## Mn24ClF47 (P1)
r²SCAN+U results
magnetization M: 0.00 μ_B/atom

## Cd5TeS4 (I-4m2)
HSE06 results
magnetization M: 0.00 μ_B/atom

## ikunolite (Bi4S3) (R-3m)
r2SCAN results
magnetization M: 0.00 μ_B/atom

## Ti7S12 (titanium sulfide) (P-1)
r2SCAN results
magnetization M: 0.00 μ_B/atom

## GaAl7Ta16O48 (gallium aluminum tantalum oxide) (Fmmm)
r2SCAN results
magnetization M: 0.00 μ_B/atom

## Co7InN2 (cobalt indium nitride) (Fm-3m)
r2SCAN results
magnetization M: 1.03 μ_B/atom

## Sr4NaB3N6 (Im-3m)
r2SCAN results
magnetization M: 0.00 μ_B/atom

## Nb5V2 intermetallic (I4/mmm)
PBEsol results
magnetization M: 0.00 μ_B/atom

## Sr23CuNb4O32 (strontium copper niobium oxide) (Cm)
r2SCAN results
remark: the magnetic order is undecided
magnetization M: 0.02 μ_B/atom

## Y2N (yttrium nitride) (P-3m1)
r2SCAN results
magnetization M: 0.00 μ_B/atom

## Sm2O2Te (I4/mmm)
r2SCAN results
remark: 4f moments left out
magnetization M: 0.00 μ_B/atom

## CaMg15Nb32O96 (calcium magnesium niobium oxide) (C2)
r2SCAN results
magnetization M: 0.00 μ_B/atom